Si(111) with a full monolayer of F, one bound to each top Si atom, surface F atom (bonded to Si, and to Hf of the adsorbate; level with the adsorbate-free surface's top heavy atom) beside reacted HfCl4 (split into Cl3FHf (with F from the slab, on F) and Cl (on Si)), 0.87 nm⁻² coverage by PBEsol ΔSCF on r2SCAN+rVV10 geometries (remark: its lab check passed, but had no case like this; an idealized termination; other products may be lower) -> F 1s binding energy (referenced to the vacuum level of the adsorbate-free surface, calibrated to one measured line) 692.35 eV
Ge (space group Fd-3m), in tension along [210], other stresses relaxed by r2SCAN -> transverse strain perpendicular to the loading direction and to [001] at 15% tensile strain -0.7 %, transverse strain perpendicular to the loading direction and to [001] at 17.5% tensile strain -0.5 %, transverse strain perpendicular to the loading direction and to [001] at 20% tensile strain -0.5 %, transverse strain perpendicular to the loading direction and to [001] at 22.5% tensile strain -0.5 %, transverse strain perpendicular to the loading direction and to [001] at 25% tensile strain -0.5 %, transverse strain perpendicular to the loading direction and to [001] at 27.5% tensile strain -0.7 %
low-density a-InGaZnO4 (ρ = 5.24 g/cm³), Zn atom (bonded to 4 O; 3.83 Å from the defect) at an O vacancy holding one H (charge -1; as H on metal; the missing O was bonded to 2 In and 2 Zn; nearest metals Zn at 2.1 Å, In at 2.2 Å, In at 2.3 Å, Zn at 2.3 Å and Ga at 3.4 Å) by HSE06 on r2SCAN geometries (remark: such values missed their lab check; a learned potential made the glass; it may ionize in a larger cell; metals trap two of the electrons, and in HSE06 such forms are almost never as stable as charge +1) -> ⁶⁷Zn quadrupole coupling C_Q (eQV_zz/h) -34.8 MHz
cyclo[C(O)CH2CHCHCHCHCH2CH]* → cyclo[C(O)CH2CHCHCHCHCHCH]* + H* on Cu(111) by RPBE//rev-vdW-DF2 (remark: not checked against measurements) -> Δ_rE for separately adsorbed species 0.17 eV
the reactant complex of the gas-phase reaction Ru(C2H5)Cp(CO)2 + Si(OH)(CH3)(OSiH3)2 → Ru(OSi(CH3)(OSiH3)2)Cp(CO)2 + C2H6, singlet; second reactant: a molecular model of a silanol beside a methyl; surface modeled: a low-k organosilicate by ωB97X-D3(BJ) -> interatomic distance R(Ru-C) for the bond cleaved during the reaction 2.14 Å, Ru–C Mayer BO (bond cleaved in the reaction) 0.90, interatomic distance R(H-O) for the bond cleaved during the reaction 0.97 Å, H–O Mayer BO (bond cleaved in the reaction) 0.87, Ru–O distance (bond formed in the reaction) 3.87 Å, Mayer bond order of the Ru–O bond formed in the reaction 0.00
P42/nmc-phase Hf0.75Zr0.25O2 (tetragonal), fully relaxed Hf24Zr8O64 supercell, one special quasi-random structure by r2SCAN+rVV10 -> average effective coordination number of Hf 6.6, mean bond length at Hf sites 2.141 Å, average effective coordination number of Zr 6.7, mean bond length at Zr sites 2.153 Å, average effective coordination number of O 3.3, mean bond length at O sites 2.144 Å
CCHCHCHC(C)CHC on O-precovered Ru(0001) (3.9 O/nm²), 1.02 nm² surface supercell by r2SCAN+rVV10//rev-vdW-DF2 (remark: the same calculation in rev-vdW-DF2 missed its lab check on clean surfaces) -> ΔE_form (ref. CH4(g) and H2(g)) 9.39 eV, shift in adsorption energy vs. the clean surface (positive if weaker) 1.08 eV
Ti-site Zn in amorphous TiN, arithmetic mean over sites by r2SCAN (remark: a learned potential made the glass) -> net Bader charge of Zn 1.05 e, QTAIM atomic volume of Zn 10.6 Å^3, atomic magnetic moment of Zn 0.0 μ_B, nearest-neighbor distance of Zn 2.00 Å
β-Si3N4(0001) (NH2: 6.0 nm⁻², NH: 6.0 nm⁻²), band of the antisymmetric Mo-F stretch of F bonded to Mo (mixed with the motion of the slab's own bonds; wag of NH2 bonded to Si; one mode per cell) at the reacting site after the step N-H* + MoF6 → N-MoF5* + HF, 1.5 nm² supercell by r2SCAN+rVV10 (remark: the product may have lower forms; less sure, as it couples to atoms that were held) -> participation of the named motion in the band 43 %
(101) surface of α-cristobalite SiO2 with 4.9 F/nm², ligand transfer F* + Ga(CH3)3 → CH3* + GaF(CH3)2, which hands CH3 to a top Si atom (originally bonded to 3 O and 1 F), surface unit cell of 1.63 nm² by r2SCAN+rVV10 (remark: not checked against measurements) -> ΔE_ads before reaction (negative if bound) -0.43 eV, net reaction energy including product desorption, relative to the separated reactants 0.02 eV, reaction energy with products still adsorbed, relative to the separated reactants -0.39 eV, desorption energy of the gaseous reaction product 0.41 eV
IrF5* on Si-terminated IrSi(011) (setting with b < a < c) by RPBE//rev-vdW-DF2 (remark: the same calculation in rev-vdW-DF2 missed its lab check on binding energies; some starts fell apart, so it may be short-lived) -> harmonic Gibbs free energy of adsorption at 10 Pa and 200 °C -2.95 eV, harmonic Gibbs free energy of adsorption at 10 Pa and 300 °C -2.65 eV, harmonic Gibbs free energy of adsorption at 10 Pa and 400 °C -2.36 eV
Rh (space group Fm-3m), step along [011] on the (100) surface, unreconstructed, one layer high, from the vicinal (11 -1 1) surface with terraces 14.7 Å wide, for the Rh atom with 7 neighbours within 3.20 Å by PBEsol -> atomic shift from the bulk-truncated position perpendicular to the vicinal plane (positive toward the vacuum) -0.14 Å, mean bond strain with respect to the bulk crystal -1.9 %, mean energy of the filled d states (E_F set to zero) -2.30 eV
clean tungsten (110) surface, reaction Mo(NMe2)4 → C8H23MoN4* + H* (by C-H scission; Mo(NMe2)4 = tetrakis(dimethylamido)molybdenum) at a full inhibitor layer of aniline (bound by aniline → C6H6N* + ½ H2; 2.0 per nm²), 1.48 nm² supercell, gas pressure 10 Pa by transition-state theory on r2SCAN+rVV10 (remark: not checked against measurements; an unconfirmed saddle; with estimated vibrations) -> Arrhenius activation energy of the reaction from the adsorbed state at 250 °C 0.46 eV, log10 of the frequency factor for reaction of the adsorbed molecule in s⁻¹ at 250 °C 8.6, log10(k/s⁻¹) from the adsorbed state at 250 °C 4.2, log10 of the backward rate constant (s⁻¹) at 250 °C 3.2, log10 of the reactive sticking probability at 250 °C -6.4
YNi4Si (space group Cmmm, orthorhombic), averaged over crystal orientations, single-crystalline, specularity p = 0, a axis shorter than b by PBEsol + a Boltzmann size-effect model (remark: not checked against measurements; its bulk resistivity comes from a calculation that missed its lab check) -> line resistivity at 295 K (5 nm CD, aspect ratio 1) 37.5 μΩ-cm, line resistivity at 295 K (10 nm CD, aspect ratio 1) 26.0 μΩ-cm, line resistivity at 295 K (20 nm CD, aspect ratio 1) 20.2 μΩ-cm, line resistivity at 295 K (50 nm CD, aspect ratio 1) 16.9 μΩ-cm
reaction H2O2 + SiH(SiH3)3 → Si(OOH)(SiH3)3 + H2 in aqueous solution, undissociated solutes at 1 mol L⁻¹ in pure water, no explicit solvent molecules by ωB97M-V/SMD//B3LYP-D4 (remark: checked against only a few measurements) -> Gibbs free energy of reaction at 25 °C -20.6 kJ/mol, Δ_rE (electronic) -18.9 kJ/mol
a free-standing (100) film of 8 cation layers cut from tetragonal (P42/nmc) Hf0.5Zr0.5O2, indexed on a 3.6 × 3.6 × 5.2 Å cell, Hf and Zr in alternate planes, with 3 H2O taken up on each face per 37 Å² cell by one-shot HSE06 on r2SCAN+rVV10 orbitals and geometries (remark: the same calculation in r2SCAN+rVV10 missed its lab check; it may have no barrier to the lower form; only metastable) -> surface energy γ (mean of both faces, relative to the crystal and free H2O at 0 K) -0.18 J m-2
the fcc Cu(111) / about 10 Å of melt-quenched Ta3SiN2 / fcc Cu(111) junction, the lowest in energy of 3 small samples, listed from the bottom up, close-packed rows parallel, the two leads twinned by r2SCAN (remark: this method missed its lab check; a learned potential made the glass) -> rigid W_sep at the weakest rigid cut 2.78 J m-2, relaxed work of separation at the weakest rigid cut 2.29 J m-2, rigid W_sep between the lower Cu and the Ta3SiN2 2.78 J m-2, rigid W_sep at the Ta3SiN2/upper Cu interface 3.19 J m-2
reaction MoCp(CO)2(NO)* → MoCp(CO)(NO)* + CO* on Mo(321) by r2SCAN+rVV10//rev-vdW-DF2 (remark: this method puts whole depositions too far uphill) -> Δ_rE for separately adsorbed species -0.27 eV
gas-phase reaction SiCl2(NH2)2 → SiCl(NH2)2 + Cl by a collision-limit estimate on CCSD(T)//PBE0-D3(BJ) (remark: not checked against measurements) -> log10 of the upper limit to the high-pressure-limit rate constant (s⁻¹) at 200 °C -35.2, log10 of the upper limit to the high-pressure-limit rate constant (s⁻¹) at 300 °C -26.0, log10 of the upper limit to the high-pressure-limit rate constant (s⁻¹) at 400 °C -19.6
free pair of neutral rhenium and mercury atoms, most stable electronic state found within the spin-unrestricted approach by scalar-relativistic r2SCAN -> expectation value of the S² operator with the atoms 0.45 Å apart 0.76, expectation value of the S² operator with the atoms 0.5 Å apart 0.75, expectation value of the S² operator with the atoms 0.6 Å apart 0.76, expectation value of the S² operator with the atoms 0.7 Å apart 3.76, expectation value of the S² operator with the atoms 0.8 Å apart 3.76, expectation value of the S² operator with the atoms 0.9 Å apart 3.76
the reaction CH2NH2* → CH2NH* + H* on Mo/N-terminated β-Mo2N(001) by harmonic transition-state theory on RPBE//rev-vdW-DF2 -> log10 of the reverse reaction rate per site in s⁻¹ at unit coverages and 300 °C 0.6
hydroxylated monoclinic HfO2 (-111) facet with 2.3 terminal OH and 2.3 μ-OH groups per nm², surface Hf atom (bonded to 6 O, and to O of the adsorbate; 1.8 Å below the adsorbate-free surface's top heavy atom) beside intact adsorbed H2O2, 0.76 nm⁻² coverage by r2SCAN+rVV10 -> d_min(Hf–O) 2.05 Å, max. Hf-O bond distance 2.24 Å, r(Hf_surf–O_ads) 2.30 Å
tantalum monocarbide (TaC) (space group Fm-3m, cubic), migration of the Ge interstitial by optB86b-vdW on r2SCAN geometries (remark: not checked against measurements) -> 3D migration barrier 3.48 eV, dissolution energy of Ge at the rate-limiting saddle point (reference: bulk germanium) 12.45 eV, true interstitial energy above the ground-state configuration on a host lattice site 1.35 eV, diffusion barrier between interstitial sites, excluding paths that rest on a host atom's site 2.13 eV
gas-phase dissociative electron attachment e⁻ + GeH2(PMe3) → GeH2⁻ + PMe3 by CCSD(T)//ωB97X-D3(BJ) (remark: not checked against measurements) -> thermochemical threshold E_th(0 K) 0.37 eV
FeSi-type PtAl, orientation-averaged, single crystal, diffuse surface scattering (p = 0) by RPBE + a Boltzmann size-effect model (remark: not checked against measurements; its bulk resistivity comes from a calculation that missed its lab check; leaves out conduction by topological surface states) -> 295 K resistivity of a 5 nm-thick film 56.7 μΩ-cm, 295 K resistivity of a 10 nm-thick film 41.6 μΩ-cm, 295 K resistivity of a 20 nm-thick film 33.2 μΩ-cm, 295 K resistivity of a 50 nm-thick film 28.0 μΩ-cm
the gas-phase dissociation Mo(NtBu)2Br2⁻ → Mo(NtBu)Br2 + NtBu⁻ by ωB97M-V//ωB97X-D3(BJ) (remark: not checked against measurements; the double hybrid and the other functionals disagree) -> dissociation energy at 0 K 5.84 eV
calcium-doped tetragonal Hf0.5Zr0.5O2 (space group P42/nmc) with Ca on 3.12% of its cation sites and compensating vacancies on 1.56% of its O sites, on a (111) polar-phase template at -1% epitaxial strain, in its own energetically favored orientation, one Zr16Hf15CaO63 quasirandom configuration by r2SCAN (remark: the same calculation in r2SCAN+rVV10 missed its lab check; the tetragonal cell is distorted, and is tetragonal only on average) -> direction-averaged clamped-strain static permittivity 32.4, out-of-plane static dielectric constant (constant strain, fourfold axis ~55° from the surface normal) 30.0, smallest principal component of the clamped static dielectric tensor 21.8, intermediate principal static dielectric constant (strain-clamped) 33.1, largest principal low-frequency dielectric constant, clamped (fixed strain) 42.2
amorphous mixed oxide of indium, gallium and zinc in the atomic proportions 1:1:4, Zn atom (bonded to 4 O; 3.88 Å from the defect) at an O vacancy holding one H (charge +1; as H on metal; the missing O was bonded to 1 In and 3 Zn; nearest metals Zn at 1.9 Å, Zn at 1.9 Å, Zn at 1.9 Å, In at 2.4 Å and Zn at 3.4 Å) by LAK on r2SCAN geometries (remark: such values missed their lab check; a learned potential made the glass) -> ⁶⁷Zn quadrupole coupling C_Q (eQV_zz/h) 18.6 MHz
amorphous In-Zn mixed oxide with a molar In-to-Zn ratio of 1:3, In atom (neighbours O at 2.08, 2.09, 2.15, 2.16 and 2.33 Å; nearest metal Zn at 3.11 Å; 3.46 Å from the defect) at interstitial H (charge 0; as H on metal; nearest metals Zn at 1.7 Å, Zn at 1.8 Å, Zn at 2.5 Å, Zn at 2.8 Å and Zn at 2.8 Å) by LAK on r2SCAN geometries (remark: a learned potential made the glass; the structure isn't a minimum in HSE06; the isotropic part lacks core polarization; this form is never the stable one in HSE06) -> isotropic hyperfine interaction with the indium-115 nucleus -37.5 MHz, smallest-magnitude principal value of the ¹¹⁵In hyperfine tensor -36.9 MHz, ¹¹⁵In A-tensor principal value (middle by absolute value) -37.2 MHz, largest-magnitude principal value of the ¹¹⁵In hyperfine tensor -38.3 MHz
amorphous mixed oxide of indium, gallium and zinc in the atomic proportions 2:1:2, In atom (bonded to 5 O; to 6 O without the defect; 2.66 Å from the defect) at an O vacancy (charge 0; the missing O was bonded to 1 In and 2 Ga; nearest metals Ga at 1.6 Å, Ga at 1.6 Å, In at 2.7 Å, Ga at 3.2 Å and Zn at 3.3 Å) by r2SCAN (remark: not checked against measurements; a learned potential made the glass; with the core hole its sign may differ) -> In 1s binding energy shift in the initial-state approximation, relative to the In mean in the pristine film -0.09 eV, initial-state indium 1s core-electron binding energy minus that of the same atom without the defect -0.13 eV
amorphous In-Ga mixed oxide with a molar In-to-Ga ratio of 3:1, Ga atom (bonded to 4 O; 3.39 Å from the defect) at an O vacancy (charge +2; the missing O was bonded to 2 In and 1 Ga; nearest metals In at 2.4 Å, In at 2.5 Å, Ga at 3.0 Å, In at 3.2 Å and Ga at 3.4 Å) by r2SCAN (remark: not checked against measurements; a learned potential made the glass; without the cell's charged background, about 0.2 eV higher per unit of positive charge; with the core hole its sign may differ) -> Ga 1s binding energy shift in the initial-state approximation, relative to the Ga mean in the pristine film 0.22 eV, initial-state gallium 1s core-electron binding energy minus that of the same atom without the defect 0.14 eV
layer of adsorbed Br atoms on Si/Ti-terminated C54 TiSi2(131) (lattice parameters a < b < c), 1.11 nm² surface supercell by rev-vdW-DF2 -> Φ(θ = 8.1 nm⁻²) 5.34 eV, mean atoms-in-molecules (Bader) net charge per adsorbate at 8.1 per square nanometre -0.52 e, Φ(θ = 9.0 nm⁻²) 5.41 eV, mean atoms-in-molecules (Bader) net charge per adsorbate at 9.0 per square nanometre -0.50 e